compound & space group & system & functional & work function [eV] \\
\hline
YPt2Cu2 & I4/mmm & (100) surface, 5.6 Å film & vdW-DF-C09 & 3.85 \\